Simulation summary

formula; symmetry; case; theory; remark; result
Sc4RhPd2Ga; R-3m; -; r2SCAN; -; N(E) within ~0.2 eV of EF 0.482 states/eV per atom
BaCuZn₃; Pm-3m, no. 221; -; r2SCAN; -; "N(E) within ~0.2 eV of EF 0.572 states/eV per atom; polycrystalline shear modulus in the Voigt-Reuss-Hill approximation 27.33 GPa; Hill-averaged Young's modulus 69.65 GPa; elastic constant C11 127.3 GPa; elastic constant C12 13.47 GPa; elastic constant C44 15.91 GPa"
L12 TiNi3; Pm-3m; -; LDA; doubtful: the average over energy may be far from the value at the Fermi level itself, and can even change the other way; N(E) within ~0.2 eV of EF 0.511 states/eV per atom
MgCdHg₄P₄; C2/m, no. 12; -; vdW-DF-cx; doubtful: the average over energy may be far from the value at the Fermi level itself, and can even change the other way; N(E) within ~0.2 eV of EF 0.165 states/eV per atom
TiNbMo₃Al₃; Pmm2, no. 25; +4.5% shear strain between [100] and [001]; r2SCAN; -; "N(E) within ~0.2 eV of EF 0.621 states/eV per atom; strain-induced change in total energy 13.04 meV atom⁻¹; τ 5.860 GPa"
hcp Cd; P63/mmc; at 1.5 GPa; rSCAN; -; N(E) within ~0.2 eV of EF 0.260 states/eV per atom
calcium iridate (CaIrO₃); P6₃22, no. 182; +1% biaxial strain in the (0001) plane; HISS; -; "N(E) within ~0.2 eV of EF 0.377 states/eV per atom; strain-induced change in total energy 1.790 meV atom⁻¹; average in-plane normal stress (+ tensile, − compressive) 2.088 GPa"
LuNi₄Ga₂Al; R-3m, no. 166; -0.5% biaxial strain in the (10-10) plane; r2SCAN; -; "N(E) within ~0.2 eV of EF 0.451 states/eV per atom; strain-induced change in total energy 0.403 meV atom⁻¹; average in-plane normal stress (+ tensile, − compressive) -0.968 GPa"
Fe₇Ni; Pmmm, no. 47; -; PBEsol; -; "N(E) within ~0.2 eV of EF 1.187 states/eV per atom; spin polarization near EF -9.61 %; polycrystalline shear modulus in the Voigt-Reuss-Hill approximation 83.26 GPa; Hill-averaged Young's modulus 217.1 GPa; max. atomic spin moment ms 2.585 μB; VRH Poisson's ratio 0.304"
Sc₂ZrPd; P4/mmm, no. 123; +1% biaxial strain in the (001) plane; HSE06; doubtful: the average over energy may be far from the value at the Fermi level itself, and can even change the other way; N(E) within ~0.2 eV of EF 0.777 states/eV per atom
MgCd; R-3m; -; r2SCAN; -; "N(E) within ~0.2 eV of EF 0.359 states/eV per atom; average Fermi velocity 12.80 10⁵ m/s; polycrystalline shear modulus in the Voigt-Reuss-Hill approximation 16.33 GPa; Hill-averaged Young's modulus 43.91 GPa; relative energy E_rel (reference: Pmma structure) 61.68 meV atom⁻¹; VRH Poisson's ratio 0.344"
Ti₅In₄Ga; P4/mmm, no. 123; -1.5% uniaxial strain along [110]; r2SCAN; -; "N(E) within ~0.2 eV of EF 0.717 states/eV per atom; strain-induced change in total energy 1.662 meV atom⁻¹; uniaxial stress (tension positive) -1.867 GPa"
Fe₂CoAlC; P4/mmm, no. 123; -; LDA; -; "N(E) within ~0.2 eV of EF 0.953 states/eV per atom; spin polarization near EF -10.55 %; max. atomic spin moment ms 0.241 μB"
indium bismuthide (InBi); P4/nmm, no. 129; -; PBEsol; doubtful: it relaxed to a cell whose proportions differ from the given one's by over 8%; "N(E) within ~0.2 eV of EF 0.292 states/eV per atom; average Fermi velocity 6.596 10⁵ m/s"
MnFeGe; Pmmn; -; rev-vdW-DF2+SOC; -; "N(E) within ~0.2 eV of EF 0.611 states/eV per atom; max. atomic spin moment ms 2.833 μB; maximum on-site orbital magnetic moment (absolute value) 0.066 μB"
Li₂TaO₃; Immm, no. 71; -; r2SCAN; -; N(E) within ~0.2 eV of EF 0.179 states/eV per atom